When the reaction Bi (second layer) + Ge (top layer) → Bi (top layer) + Ge (second layer) (direct exchange between the top two layers; the two bonded atoms swap places directly, with no adatom or vacancy to help) on 2×1-reconstructed clean Ge(001) (2.56 nm² cell) is calculated with transition-state theory on RPBE//r2SCAN+rVV10 (remark: not checked against measurements; its electronic state is in doubt; may be too high, as neighbouring dimers tilt alike at a saddle), the log10 of the rate constant of crossing the barrier in s⁻¹ (300 °C) is 7.7, the log10 of the rate constant of crossing the barrier in s⁻¹ (400 °C) is 8.5 and the log10 of the rate constant of crossing the barrier in s⁻¹ (500 °C) is 9.1.
We ran optB88-vdW//rev-vdW-DF2 on CH3O(a) → CH3(a) + O(a) on the Rh(100) facet (remark: not checked against measurements) and found that its reaction energy (each species adsorbed separately) is -0.10 eV.
When Zn_Zr in ZrB2 (zirconium boride) (#191) is calculated with PBEsol on r2SCAN geometries (remark: not checked against measurements; may not be converged with the cell's size), the solution energy (against bulk Zn and bulk Zr) is 4.76 eV.
We ran harmonic transition-state theory on rev-vdW-DF2 on the reaction RuO(chd)* → Ru(chd)* + O* on Ru(0001) (chd: 1,3-cyclohexadiene) (remark: this method missed its lab check on barriers; an adsorbate's ring lies on the surface, and has nearly left its metal; the barrier may be far too high, as the path may not begin at the reactant's lowest pose) and found that its log10 of the forward rate constant in s⁻¹ (200 °C) is 7.6, its log10 of the forward rate constant in s⁻¹ (300 °C) is 8.7 and its log10 of the forward rate constant in s⁻¹ (400 °C) is 9.5.
We ran DFT-r2SCAN on F trapped at a vacancy of Co in CoSi2 (Fm-3m) (F next to 2 Si) and found that its vibrational energy ħω of F in the fixed host (lowest of three modes) is 23 meV, its vibrational energy ħω of F in the fixed host (middle of three modes) is 30 meV and its vibrational energy ħω of F in the fixed host (highest of three modes) is 39 meV.
We ran transition-state theory with Eckart tunneling on PBE0-D3(BJ)//ωB97X-D3(BJ) on the gas-phase ligand exchange TaH3Cp2 + Al(CH3)3 → TaH3(CH3)Cp + Al(CH3)2Cp (remark: not checked against measurements) and found that its log10 of the rate constant in cm³ molecule⁻¹ s⁻¹ (100 °C, high-pressure limit) is -37.2, its log10 of the rate constant in cm³ molecule⁻¹ s⁻¹ (200 °C, high-pressure limit) is -32.6, its log10 of the rate constant in cm³ molecule⁻¹ s⁻¹ (300 °C, high-pressure limit) is -29.6 and its log10 of the rate constant in cm³ molecule⁻¹ s⁻¹ (400 °C, high-pressure limit) is -27.5.
We ran rev-vdW-DF2 on r2SCAN+rVV10 geometries on the reaction Hf-O + H2S → Hf-SH + H-O of one molecule with one Hf-O bond in a-HfSiO4 (at one 2 Å bond picked for a low transition state, with the attacked Hf bonded to 6 O, and the leaving O to 1 Si and 1 Hf at an angle of 164° to the bond) (remark: the same calculation in r2SCAN+rVV10 missed its lab check on reaction energies; a learned potential made the glass; other bonds change too; the search is unsure in glasses with a metal; the attacked bond doesn't fully break) and found that its reaction energy (from the free gas and the empty glass, negative if favourable) is -0.39 eV.
When Al on Ga's site next to Li on Ga's site in wurtzite GaN (P63mc) (net spin 3 μB at charge +1 and 2 μB at charge 0) is calculated with HISS (remark: the same atoms are lower as another defect; the spin is unsure; from an extrapolated curve; such barriers missed their lab check, and real ones can be far lower), the classical capture barrier from the configuration-coordinate curves (electron capture at charge +1) is 2.35 eV.
We ran PBEsol ΔSCF on r2SCAN geometries on Re on W's site next to a vacancy of Se in 2H-WSe2 (P63/mmc) (2H polytype, at the measured lattice, charge -1, atom: W with 5 Se at 2.49 to 2.59 Å and 1 W at 2.87 Å, 2.4 Å from the defect) (remark: such values missed their lab check, which had only other elements) and found that its core-level W 4f binding-energy shift (relative to the perfect crystal) is -0.69 eV.
We ran r2SCAN ΔSCF on r2SCAN+rVV10 geometries on a surface O atom (bonded to 2 Ga and In, and to In of the adsorbate; 2.7 Å below the adsorbate-free surface's top heavy atom) beside the adsorbed product of the step O-InCl2* + H2O → O-InCl(OH)* + HCl (earlier: InCl3 monomer binds at O-H and loses Cl as HCl) on OH-terminated amorphous InGaZnO4 (6.9 OH nm⁻²) (coverage 0.86 per nm²) (remark: its lab check passed, but had no case like this; one small patch, and a learned potential made the glass; the surface is metastable, as it has a lower form; the product may have lower forms) and found that its core-level O 1s binding energy (from the vacuum level of the adsorbate-free surface, calibrated to one measured line) is 535.23 eV, its core-level O 1s binding-energy shift (relative to the substrate's own line) is 0.68 eV, its initial-state part of the O 1s shift (relative to the substrate's own line) is 0.50 eV and its final-state (screening) part of the O 1s shift (relative to the substrate's own line) is 0.18 eV.
When an In atom (bonded to 6 O at 2.05 to 2.33 Å; 4.0 Å from the defect's centre; 1.7 Å into the amorphous InGaZnO4 from the interface) at N on O's site with added H (charge +5; spin moment 1 μB; 0.9 Å into the amorphous InGaZnO4 from the interface) in a stack of amorphous SiO2 on an amorphous InGaZnO4 substrate (structural model 2) is calculated with HSE06 ΔSCF (remark: atoms' shifts narrowly missed their lab check; one small model of the interface; the mean of any spin-split line; includes a wider rearrangement of the stack; an unsure alignment; atoms move off their sites), the core-level In 3d binding-energy shift (relative to the mean line inside the amorphous InGaZnO4 without the defect) is 1.33 eV.
When the elementary step CH3NCH* → CH3N* + CH* on the Al-terminated D0₂₃-ZrAl3(110) slab is calculated with optB88-vdW//rev-vdW-DF2 (remark: not checked against measurements), the reaction energy (each species adsorbed separately) is -0.78 eV.